First-principles data

Formula & Case & Functional & Remark & Result \\
\hline
O-substituted Ir(111) (one host atom replaced in the top layer) & O displaced from the lattice site after relaxation & BEEF-vdW on rescaled rev-vdW-DF2 geometries & the same calculation in rev-vdW-DF2 missed its lab check on pure metals & O-for-Ir substitutional energy with μ(O) = E(H$_{2}$O, gas) − E(H$_{2}$, gas) and μ(Ir) = E(solid Ir) per atom 1.88 eV; seg. energy (ref. like site at depth 4.4 Å, negative favors this site) -2.36 eV \\
Pd_4 cluster on low-cristobalite SiO$_{2}$(101) with 4.9 single silanol groups per square nanometre & lowest-energy structure found, unreacted with the surface & rev-vdW-DF2 & the same calculation in r2SCAN+rVV10 missed its lab check; may include a change of the surface itself & energy released per atom when isolated adatoms aggregate into the cluster (positive if exothermic) 0.85 eV; formation energy per metal atom (reference: bulk metal) 2.02 eV; binding energy per atom relative to free atoms (positive = bound) 2.00 eV; ΔE of fission into supported clusters of size 2 and 2 2.34 eV \\
sinoite (disilicon dinitride oxide) & zinc-on-silicon substitution (Zn$_{Si}$) & DD-RSH-CAM & - & r$_{min}$(Zn–O), charge state q = 0 1.80 angstrom; displacement of Zn from the lattice site in charge state 0 0.21 angstrom; r$_{min}$(Zn–O), charge state q = -1 1.84 angstrom; displacement of Zn from the lattice site in charge state -1 0.21 angstrom; r$_{min}$(Zn–O), charge state q = -2 1.87 angstrom; displacement of Zn from the lattice site in charge state -2 0.11 angstrom \\
an isolated pair of neutral Cd and W atoms & lowest electronic state found, positive if the W end is positive & scalar-relativistic r²SCAN & - & dipole moment at R = 0.9 Å 3.31 D; dipole moment at R = 1 Å 3.46 D; dipole moment at R = 1.1 Å 1.84 D; dipole moment at R = 1.2 Å 2.17 D; dipole moment at R = 1.3 Å 2.14 D; dipole moment at R = 1.4 Å 1.82 D \\
gaseous SiMe3(NCO) & name: (isocyanato)trimethylsilane & ωB97M-V//ωB97X-D3(BJ) & not checked against measurements; the ion is at best metastable; a dipole-bound anion wouldn't show in this basis & adiabatic electron affinity E$_{ea}$ -0.64 eV \\
a-InGaZnO (In:Ga:Zn = 2:1:2) with one O atom replaced by N & charge -1, as a nitride ion, with N bonded to Ga at 1.85 Å, Ga at 1.87 Å, Zn at 1.94 Å, Zn at 2.07 Å & r²SCAN & a learned potential made the glass & highest local vibrational mode frequency of the defect (harmonic, frozen host) 815 cm-1; Bader charge q$_{Bader}$ of that N -1.60 e \\
initially unpassivated aluminum (110) surface with hydrogen adsorbed to an areal density of 2.2 atoms/nm² & cell area 0.90 nm² & rev-vdW-DF2//r²SCAN+rVV10 & r2SCAN+rVV10 missed its lab check on level shifts & work function 4.63 eV; Δφ vs. the unmodified surface 0.37 eV \\
product complex of the gas-phase ligand exchange Ti(N(CH3)2)3Cp + AlH3 → TiH(N(CH3)2)2Cp + AlH2(N(CH3)2) & total electron spin 0 & PBE0-D3(BJ)//ωB97X-D3(BJ) & not checked against measurements & enthalpy relative to the separated reactants at 298 K -158.8 kJ mol⁻¹ \\
organosilicate glass (SiCOH) with CH3/Si = 2/3 (Si$_{27}$C$_{18}$O$_{45}$H$_{54}$ model) & one He atom, lowest-energy site in one cell, centered 3 Å from the nearest atom of the pristine glass, shortest contact He–H 3.01 Å & PBE0-D3(BJ) on r²SCAN+rVV10 geometries & not checked against measurements; the glass is a bond-switching model & incorporation energy relative to the isolated gas species (negative if bound) -0.05 eV \\
tetragonal (P42/nmc) ZrO$_{2}$:Be with Be at a cation-site fraction of 3.12% and compensating V_O at an O-site fraction of 1.56% & in-plane lattice fixed to the polar phase's (001) plane at 0% biaxial strain, most stable orientation of this phase, one Zr$_{31}$BeO$_{63}$ special quasirandom structure & r²SCAN+rVV10 & this method missed its lab check; the tetragonal cell is distorted, and is tetragonal only on average & ε$_{r}$^S (static, mean) 44.7; clamped out-of-plane static dielectric constant with the c axis lying in the film plane 52.1; lowest principal clamped static permittivity ε^S 19.5; intermediate principal static dielectric constant (strain-clamped) 48.1; maximum principal static dielectric constant, strain-clamped 66.7 \\
Ruddlesden-Popper form of Ca$_{3}$Zr$_{2}$O$_{7}$ & (001) film at +2% biaxial strain, space group Cmc21, the ideal Ruddlesden-Popper cell's axes a ≤ b, single domain at 0 K and fixed strain & r²SCAN+rVV10 with PBEsol's Born charges and ε∞ & not checked against measurements & out-of-plane differential permittivity averaged over fields from −1 to +1 MV/cm 19.6; electric-field-induced polarisation normal to the film plane at 1 MV/cm 1.64 μC/cm²; energy stored per unit volume at a through-thickness field of 1 MV/cm 0.82 J/cm³ \\
one O atom on free-standing monolayer 1H-MoS2 with O in place of one S of the upper face & - & RPBE-D3(0) on r²SCAN+rVV10 geometries & r2SCAN+rVV10 missed the one such barrier measured; bonds of the sheet break open; changing places with one of the sheet's atoms may be far easier; partly strain, at r2SCAN+rVV10's lattice constant & E(TS) − E(sheet) − E(free atom) for passage through the sheet 0.34 eV; energy relative to ½ O2 (at the transition state for passing through) 3.22 eV; energy relative to an adatom on the pristine sheet (at the transition state for passing through) 3.75 eV \\
clean Si0.5Ge0.5(001)-2×1 & band of the Si-Si stretch of SiH bonded to two Cl and Si (mixed with the motion of the slab's own bonds; symmetric Si-Cl stretch of Cl bonded to Si; one mode per cell) at the reacting site after the step SiH2Cl2(g) → SiHCl2* + H* (at the two atoms of one dimer (bare Si and bare Si)), simulation cell of 2.5 nm² & PBEsol & the product may have lower forms & average length of the stretching bonds 2.326 angstrom \\
gaseous SiMe3(StBu) & name: (tert-butanethiolato)trimethylsilane & ωB97X-D3(BJ) & - & Hirshfeld charge on Si 0.35 e; Hirshfeld charge on each CH3 ligand -0.09 e; Hirshfeld charge on the tert-butanethiolato ligand -0.09 e \\
gas-phase reaction MoCl5 + Si(OH)(NH2)3 → Mo(OSi(NH2)3)Cl4 + HCl & second reactant: a molecular model of a silanol on nitride; surface modeled: silicon nitride & transition-state theory with Eckart tunneling on ωB97M-V//ωB97X-D3(BJ) & not checked against measurements; overstated, as the saddle lies below the reactants & decadic logarithm of the fraction of reactive collisions in the infinite-pressure limit at 100 °C -4.6; decadic logarithm of the fraction of reactive collisions in the infinite-pressure limit at 200 °C -5.0; decadic logarithm of the fraction of reactive collisions in the infinite-pressure limit at 300 °C -5.2; decadic logarithm of the fraction of reactive collisions in the infinite-pressure limit at 400 °C -5.4 \\
Si–N bond cleavage in Si(NHSiH$_{3}$)$_{2}$F-NHSiH$_{3}$ (a silicon nitride cluster model) by OH⁻ with N(CH$_{3}$)$_{4}$⁺ in aqueous solution & 3 more waters included explicitly, 1 mol dm⁻³ etchant with its components already associated, proceeds associatively & ωB97M-V/SMD//B3LYP-D4 & this method missed its lab check; ωB97M-V's Si-N barriers are far below those from measured etch rates & gas-phase electronic component of the free-energy barrier at 25 °C 118.3 kJ mol⁻¹; continuum solvation correction ΔΔG_solv to the free-energy barrier at 25 °C -76.4 kJ mol⁻¹; zero-point energy contribution to the Gibbs free energy of activation at 25 °C -4.5 kJ mol⁻¹; thermal enthalpy contribution to the Gibbs free energy of activation at 25 °C -2.3 kJ mol⁻¹; −TΔS‡ at 25 °C 2.8 kJ mol⁻¹ \\
gas-phase electron-impact dissociative ionization RuBr$_{2}$(CO)$_{2}$ + e⁻ → Br⁺ + RuBr(CO)$_{2}$ + 2e⁻ & - & CCSD(T)//ωB97X-D3(BJ) & not checked against measurements & thermochemical threshold at 0 K 14.12 eV \\
Ga-site-doped GaN (P63mc, [Si]/([Si]+[Ga]) = 6.25%, N_Si = 2.7×10²¹ cm⁻³) & periodic neutral impurities, r2SCAN lattice of the undoped host, spin-orbit coupling neglected & HSE06 on r²SCAN geometries & not checked against measurements & n/N$_{D}$ 1; theoretical forbidden energy gap of the dopant-free host 3.199 eV \\
vacant O site near the boundary between non-crystalline Al$_{2}$O$_{3}$ and non-crystalline InGa$_{3}$Zn$_{2}$O$_{8}$ & site with 1 Al and 2 Ga neighbors in amorphous InGa$_{3}$Zn$_{2}$O$_{8}$, 0.8 Å away from interface 2 & HISS & one site in one model; shallow levels aren't counted; a lower structure may be missing & charge state stable throughout the band gap of amorphous InGa$_{3}$Zn$_{2}$O$_{8}$ 2 e \\
hydroxylated monoclinic HfO$_{2}$($\bar{1}$11) with 2.3×10¹⁴ cm⁻² terminal and 2.3×10¹⁴ cm⁻² bridging OH groups & reaction Mo(CO)6 → Mo(CO)5* + CO (neutral ligand's displacement), surface supercell of 1.31 nm² & r²SCAN+rVV10 & not checked against measurements; a more strongly bound state lies off this path; the barrier may be largely the molecule's release from another site & activation barrier from the adsorbed state 1.16 eV; overall barrier height, largest energy difference between any state and a later, higher one, counting desorption 1.16 eV \\
pristine AlN(10$\bar{1}$0) & N atom (in C4H13N2Si; bonded to 2 C and Si, and to Al of the surface) of reacted SiH(NMe2)3 (split into C4H13N2Si (on Al and N) and C2H6N (on Al)), coverage = 1.08/nm2 & HSE06 ΔSCF on r²SCAN+rVV10 geometries & its lab check passed, but had no case like this; other products may be lower & BE(N 1s) relative to E$_{vac}$ of the surface prior to adsorption (single-line experimental calibration) 404.38 eV; E$_{B}$(N 1s) − E$_{B}$(substrate N 1s) 3.26 eV \\
fourth transition state in the aqueous cleavage of the Y-O bond of Y(OH)F(H2O)-OY(OH)2(H2O) (a cluster model of Y2O3) by H3PO4 & 3 further explicit waters, etchant at 1 mol/L, a path on which the metal first binds the new group; at this point: Y-O breaks & ωB97M-V/SMD//B3LYP-D4 & the vibrations don't confirm a saddle & Y-O WBO (bond to leaving group) 0.05; IAO charge on the central Y atom 1.49 e; partial charge on the leaving oxygen from intrinsic atomic orbital analysis -0.71 e \\
(0001)-oriented β-Si$_{3}$N$_{4}$ with surface concentrations of 6.0 × 10¹⁴ NH$_{2}$/cm² and 6.0 × 10¹⁴ NH/cm² & Si atom (in SiH2; bonded to 2 H, and to 2 N of the surface) of the adsorbed product of the step N-H* + N-SiH3* → (N)2SiH2* + H2 (earlier: SiH3(NiPr2) binds at N-H and loses NiPr2 as HNiPr2), coverage = 0.67/nm2 & HSE06 ΔSCF on r²SCAN+rVV10 geometries & its lab check passed, but had no case like this; the product may have lower forms & BE(Si 2p3/2) relative to E$_{vac}$ of the surface prior to adsorption (single-line experimental calibration) 104.71 eV; E$_{B}$(Si 2p3/2) − E$_{B}$(substrate Si 2p3/2) 0.03 eV \\
the aqueous conversion of [Fe(C2H3N3)(H2O)5]³⁺ (octahedral, sextet, ligand bound by 1 ring N, protonated at ring N) to [Fe(C2H3N3)(H2O)6]³⁺ (pentagonal bipyramidal, sextet, ligand bound by 1 ring N, protonated at ring N) & balanced by liquid water; ligand, in any protonation state: 1,2,4-triazole & r²SCAN-D4/SMD//B3LYP-D4 with no outer waters & not checked against measurements & standard free energy change ΔG° at 25 °C 26.6 kJ mol⁻¹ \\